We ran ωB97M-V//ωB97X-D3(BJ) on the gas-phase dissociative ionization e⁻ + AcOMe → CH3C(O)OCH2⁺ + H + 2 e⁻ (parent molecule: methyl acetate) and found that its thermochemical threshold energy at 0 K is 11.32 eV.

We ran PBEsol ΔSCF on r2SCAN+rVV10 geometries on a surface N atom (bonded to H and 2 Si; 0.3 Å below the adsorbate-free surface's top heavy atom) beside reacted PH3 (split into PH2 (on Si) and H (on N)) on bare (0001) β-Si3N4 (coverage 0.67 per nm²) (remark: its lab check passed, but had no case like this; the surface is metastable, as it has a lower form; other products may be lower) and found that its core-level N 1s binding energy (from the vacuum level of the adsorbate-free surface, calibrated to one measured line) is 404.12 eV and its core-level N 1s binding-energy shift (relative to the substrate's own line) is 1.30 eV.

We ran HSE06-D3(BJ)//r2SCAN+rVV10 on the etch step (*Ge)(*GeH)(*Si)SiH + F2(g) → (*GeH)(*Si)SiHF + *GeF (F2 breaking the Si-Ge back bond) on (2×1)-reconstructed Si0.5Ge0.5(100) surface with each dimer atom terminated by one hydrogen atom (at the Si that starts bonded to H at 1.49, Si at 2.36, Ge at 2.40 and Ge at 2.45 Å, whose 2.40 Å bond breaks, 1.22 nm² cell) (remark: not checked against measurements; one random arrangement of the alloy) and found that its reaction energy (from the separated reactants to the product) is -6.08 eV.

When the reaction Zr* + 4 F* + 4 C2H6(g) → Zr vacancy + Zr(C2H5)4(g) + 4 HF(g) at a top Zr atom (originally bonded to already come out onto the surface, 6.4 Å from its site, and has 6 F) on fluorinated monoclinic ZrO2(-111), with 18.0 F per nm² (in a rebuilt form of the surface, 1.33 nm² cell) is calculated with HSE06-D3(BJ)//r2SCAN+rVV10 (remark: r2SCAN+rVV10 missed its lab check on which materials etch; the surface has many rebuilt forms, and lower ones may exist; the surface is metastable, as it has a lower form), the overall reaction energy per atom removed is 12.30 eV.

We ran DFT-HSE06 on a Si vacancy paired with interstitial H (V(Si)–H(i)) in Si2N2O (disilicon dinitride oxide) (space group Cmc21, orthorhombic) (charge -2, spin 1/2, about C1 symmetry, nucleus: N with 3 Si at 1.72 to 1.75 Å, 2.65 Å from the atom with the most spin) and found that its isotropic ¹⁴N hyperfine coupling a is 8.96 MHz, its axial ¹⁴N hyperfine coupling b (A∥ = a + 2b) is 4.52 MHz, its quadrupole coupling eQVzz/h of ¹⁴N is -1.90 MHz, its field-gradient asymmetry η is 0.09, its net spin on the atom (in its Voronoi cell) is 0.078 electrons and its net s spin on the atom (in its PAW sphere) is 0.004 electrons.

When an In atom (bonded to 5 O at 2.03 to 2.30 Å) in a-In–Ga–Zn–O with cation ratio In:Ga:Zn = 1:1:2 (defect-free, quenched sample 2) is calculated with LAK on r2SCAN geometries (remark: such values missed their lab check, which had only other elements; a learned potential made the glass), the quadrupole coupling C_Q of ¹¹⁵In is -217 MHz.

When a slab model of the orthorhombic Pca21 ZrO2 (011) surface (free-standing, 4 cation layers) (polar axis c, with 1 × (OH⁻ added on the positive face and H⁺ added on the negative face) per 38 Å² cell) is calculated with r2SCAN+rVV10 (remark: not checked against measurements), the mean bond length in cation layer 1 (counted from the polarization's positive face) is 2.092 Å, the mean bond length in cation layer 2 (counted from the polarization's positive face) is 2.140 Å, the mean bond length in cation layer 3 (counted from the polarization's positive face) is 2.151 Å and the mean bond length in cation layer 4 (counted from the polarization's positive face) is 2.090 Å.

We ran r2SCAN+rVV10 on lone bismuth atom on a free-standing one-layer 1H-MoS2 membrane with a small pore of two neighbouring missing S columns (where it lands) (remark: this method missed its lab check) and found that its distance from the sheet's mid-plane is 2.23 Å.

We ran r2SCAN + T-matrix and Boltzmann transport on interstitial Si in zinc-blende BP (space group F-43m) (neutral, 1e20 defects/cm³) (remark: this method missed its lab check) and found that its lattice thermal conductivity at 200 K is 271 W/(m K), its lattice thermal conductivity at 400 K is 123 W/(m K) and its lattice thermal conductivity at 600 K is 87.0 W/(m K).

We ran RPBE//r2SCAN+rVV10 on the etch step (*Si)SiBr3 + Br(g) → *Si• + SiBr4(g) (Br• breaking the last Si-Si back bond) on Si(111) whose top-layer Si atoms each carry one H (1.15 nm² cell) (remark: not checked against measurements; its electronic state is in doubt) and found that its desorption energy of the gaseous product is -0.25 eV.

We ran LAK ΔSCF on r2SCAN geometries on an O atom (bonded to 2 Zr at 1.91 to 2.00 Å with an angle of 160°; 4.3 Å into the amorphous ZrO2 from the electrode's outer plane) in a stack of amorphous ZrO2 between TiN(001) electrodes with 5.2 more O per nm² (remark: atoms' shifts narrowly missed their lab check; one small model of the interface; the oxide's binding energies are probably too high) and found that its core-level O 1s binding energy (from the Fermi level, calibrated to one measured line) is 529.53 eV.

We ran RPBE//rev-vdW-DF2 on the reaction Ru(dmbd)(CO)3* → Ru(CO)3* + dmbd* on Ru(0001) precovered with 7.5 H per nm² (1.59 nm² cell, dmbd: 2,3-dimethylbutadiene) (remark: DFT didn't follow the whole path) and found that its energy of the transition state relative to the gas-phase reactant is 0.72 eV.

We ran r2SCAN+rVV10 on a C dangling bond (backed by three Si) near the interface of SiO2 on the polar faces of 4H-SiC (0.8 Å into the 4H-SiC from interface 2, the C face, (000-1), of 4H-SiC against SiO2, total charge 0, reaction: C• + H2 → C-H + H) (remark: one path at one site in one model; the same calculation in HSE06 missed its lab check) and found that its forward barrier is 0.15 eV.

When a free-standing (100) film of 7 cation layers cut from monoclinic (P21/c) HfO2 (bare) is calculated with HSE06 on r2SCAN+rVV10 geometries (remark: not checked against measurements), the surface energy (mean of both faces) is 2.04 J/m2, the energy relative to the bulk monoclinic (P21/c) phase is 494.5 meV per cation and the magnitude of the difference between its faces' vacuum levels is 0.26 eV.

When interstitial C at the coincidence interface of Si-terminated CoSi2(111) with Ta-terminated WC-type TaN(0001) (one solute atom per 0.86 nm², matched at 7:12 surface cells, rotated by 10.9°, TaN strained by -2.2% and -2.2%) is calculated with DFT-r2SCAN (remark: this method missed its lab check; an idealized interface, with no sites tried inside the TaN; the conductor would break within itself first), the Rice-Wang change in the work of separation per solute atom (negative if embrittling) (solute on the CoSi2 fracture surface) is 1.16 eV and the change in the work of separation per area (solute on the CoSi2 fracture surface) is 0.22 J/m².

When a Zn atom (bonded to 4 O; 2.95 Å from the defect) at interstitial H (charge -1; as H on metal; nearest metals In at 1.9 Å, In at 2.3 Å, Zn at 2.6 Å, Zn at 2.9 Å and In at 3.2 Å) in amorphous In-Zn oxide (In:Zn = 5:1) is calculated with DFT-r2SCAN (remark: not checked against measurements; a learned potential made the glass; usually not the lowest form at this charge; without the cell's charged background, about 0.2 eV higher per unit of positive charge; with the core hole its sign may differ), the initial-state Zn 1s binding-energy shift (relative to its element's mean in the defect-free film) is -0.35 eV and the initial-state Zn 1s binding-energy shift (relative to the same atom without the defect) is -0.02 eV.